According to r2SCAN, Pd8Ni3Pt [P1] (remark: doubtful: the cell and its end members may not have kept one structure) has a ΔH_mix relative to Pd2Ni (C2/m) and Pd2Pt (C2/m) of 2.467 meV atom⁻¹.